Calculated properties

Ti₃ZnAl₂ (space group Cmmm, #65); DFT-r2SCAN; atomic volume: 16 Å³ per atom
KCuVCl₆ (space group C2, #5); DFT-HSE06; theoretical direct band gap: 2.52 eV
Ba3Pt4Sn4 (space group Immm); DFT-r2SCAN; absorptive part of the interband relative permittivity at 0.5 eV: 54; absorptive part of the interband relative permittivity at 0.75 eV: 32; absorptive part of the interband relative permittivity at 1 eV: 26; absorptive part of the interband relative permittivity at 1.25 eV: 28; absorptive part of the interband relative permittivity at 1.5 eV: 22; absorptive part of the interband relative permittivity at 2 eV: 11
Zn₂OS (space group I4̄2d, #122); DFT-r2SCAN; mean Bader basin volume V_Bader of Zn: 11.7 Å^3; mean Bader basin volume V_Bader of O: 13.5 Å^3; mean Bader basin volume V_Bader of S: 24.0 Å^3
C₁₂H₁₅ClN₄O₃ (space group P1̄, #2); r2SCAN+rVV10; ⟨q_Bader⟩(C): 0.39 e; ⟨q_Bader⟩(H): 0.27 e; ⟨q_Bader⟩(O): -1.23 e; ⟨q_Bader⟩(N): -1.06 e; ⟨q_Bader⟩(Cl): -0.75 e
NiRuIr₂ (space group Pmmm, #47); DFT-HSE06; theoretical bandgap: 0.0 eV
RbHgI₆ (space group C2/m, #12); r2SCAN+rVV10; enthalpy of formation: -0.5 eV atom⁻¹
NaBr3 (space group Pnma); r2SCAN+rVV10; electron mass parallel to the c-axis: 4.0 mₑ; electron effective mass along the a axis: 5.7 mₑ; electron effective mass along the b axis: 6.7 mₑ
La3AgIn12 (space group P4/mmm); DFT-r2SCAN; enthalpy of formation: -0.4 eV atom⁻¹
CdAt (space group P-3m1); r2SCAN shifted to the HSE06 gap + spin-orbit coupling; theoretical blueshift of the absorption onset from the bandgap: 0.21 eV; lowest photon energy with direct absorption coefficient α_dir ≥ 10 μm⁻¹: 2.41 eV; optical absorption coefficient for vertical transitions at a wavelength of 589 nm: 5.2 per μm; limiting efficiency of a 0.5-micrometre-thick solar cell based on the direct absorption spectrum: 26.5 %
RbYPo₂ (space group R3̄m, #166); r2SCAN+rVV10 shifted to the HSE06 gap; RI at 589 nm (polarization ⊥ c): 3.28; refractive index n in the crystallographic c direction at λ = 589 nm: 2.84
PtAsO4 (space group I41md); DFT-r2SCAN; λ_dip (reflectance): 400 nm; minimum reflectance of the dip: 16 %
CoSc₇Br₁₂ (space group R3̄, #148); r2SCAN+rVV10; second-order elastic constant C15: 0.1 GPa
Zr₂Ni₂AlBi (space group I4̄2d, #122); DFT-r2SCAN; hull distance: 0.0 meV atom⁻¹; E_coh per atom: 5.03 eV atom⁻¹; mass density: 7.88 g/cm^3; ΔEf with SOC: -0.582 eV atom⁻¹
Au₃Zn₈ (space group C2/m, #12); DFT-r2SCAN; atomic volume: 15 Å³ per atom
Mn₂Fe₅SiB₂ (space group P4/mbm, #127); DFT-r2SCAN; Drude plasma energy ħΩ_p: 2.26 eV; RMS Fermi velocity: 2.52 ×10⁵ m/s; figure of merit ρ0λ: 26.5 ×10⁻¹⁶ Ω m²; minimum plasma energy ħω_p: 1.75 eV; maximum plasma energy ħω_p: 3.03 eV; resistivity scaling figure of merit ρλ for the best axis: 16.3 ×10⁻¹⁶ Ω m²